Calculated properties

monoclinic V3Si2O8 in Pc, monoclinic / r2SCAN+U and HSE06 / strongest IR peak position: 861 cm^-1 / IR intensity of the most intense mode: 1754 km/mol / sum of infrared (IR) band intensities: 15741 km/mol / frequency of the highest polar LO mode: 1060 cm^-1
monoclinic BaV3O8 in P21/m, monoclinic / PBEsol+U / strongest IR peak position: 750 cm^-1 / IR intensity of the most intense mode: 3712 km/mol / sum of infrared (IR) band intensities: 14006 km/mol / frequency of the highest polar LO mode: 1038 cm^-1
orthorhombic Ga2SiO4F2 in Pnma, orthorhombic / r²SCAN / strongest IR peak position: 845 cm^-1 / IR intensity of the most intense mode: 996 km/mol / sum of infrared (IR) band intensities: 5542 km/mol / frequency of the highest polar LO mode: 999 cm^-1
orthorhombic Ba3Al2As4 in Pnma, orthorhombic / r2SCAN+rVV10 and r2SCAN / strongest IR peak position: 254 cm^-1 / IR intensity of the most intense mode: 458 km/mol / sum of infrared (IR) band intensities: 3085 km/mol / frequency of the highest polar LO mode: 373 cm^-1
TiAs2O7 in P21/c / r²SCAN / strongest IR peak position: 823 cm^-1 / IR intensity of the most intense mode: 2265 km/mol / sum of infrared (IR) band intensities: 12330 km/mol / frequency of the highest polar LO mode: 1004 cm^-1
orthorhombic K4BaBr6 in Cmcm, orthorhombic / r2SCAN+rVV10 and r2SCAN / strongest IR peak position: 128 cm^-1 / IR intensity of the most intense mode: 139 km/mol / sum of infrared (IR) band intensities: 808 km/mol / frequency of the highest polar LO mode: 174 cm^-1
monoclinic Cu2ZrSe2S in C2/m, monoclinic / r²SCAN / strongest IR peak position: 277 cm^-1 / IR intensity of the most intense mode: 567 km/mol / sum of infrared (IR) band intensities: 1355 km/mol / frequency of the highest polar LO mode: 339 cm^-1
tetragonal GaCrMoO6 in P42nm, tetragonal / r2SCAN+U and HSE06 / strongest IR peak position: 552 cm^-1 / IR intensity of the most intense mode: 2637 km/mol / sum of infrared (IR) band intensities: 13714 km/mol / frequency of the highest polar LO mode: 811 cm^-1
cubic Zn4OS3 in P-43m, cubic / r²SCAN / strongest IR peak position: 280 cm^-1 / IR intensity of the most intense mode: 2068 km/mol / sum of infrared (IR) band intensities: 3003 km/mol / frequency of the highest polar LO mode: 437 cm^-1
monoclinic Nb2MoO6 in P2/c, monoclinic / r2SCAN+U and PBEsol+U / strongest IR peak position: 489 cm^-1 / IR intensity of the most intense mode: 1896 km/mol / sum of infrared (IR) band intensities: 11564 km/mol / frequency of the highest polar LO mode: 733 cm^-1
BaMn2Sb2 in I4/mmm / r2SCAN+rVV10 and HSE06 / strongest IR peak position: 183 cm^-1 / IR intensity of the most intense mode: 400 km/mol / sum of infrared (IR) band intensities: 767 km/mol / frequency of the highest polar LO mode: 212 cm^-1
orthorhombic rubidium tetrafluoroborate in Pnma, orthorhombic / r²SCAN / strongest IR peak position: 1017 cm^-1 / IR intensity of the most intense mode: 619 km/mol / sum of infrared (IR) band intensities: 1979 km/mol / frequency of the highest polar LO mode: 1170 cm^-1
alpha-germanium(IV) nitride / r²SCAN / strongest IR peak position: 725 cm^-1 / IR intensity of the most intense mode: 2953 km/mol / sum of infrared (IR) band intensities: 7161 km/mol / frequency of the highest polar LO mode: 909 cm^-1
elpasolite cesium lithium yttrium chloride / r2SCAN+rVV10 and r2SCAN / strongest IR peak position: 214 cm^-1 / IR intensity of the most intense mode: 1139 km/mol / sum of infrared (IR) band intensities: 2180 km/mol / frequency of the highest polar LO mode: 306 cm^-1
Ag2SiS3 in Cc / r²SCAN / strongest IR peak position: 576 cm^-1 / IR intensity of the most intense mode: 563 km/mol / sum of infrared (IR) band intensities: 2034 km/mol / frequency of the highest polar LO mode: 609 cm^-1
Ba3Al10TiO20 in C2/m / r²SCAN / strongest IR peak position: 611 cm^-1 / IR intensity of the most intense mode: 3506 km/mol / sum of infrared (IR) band intensities: 25861 km/mol / frequency of the highest polar LO mode: 986 cm^-1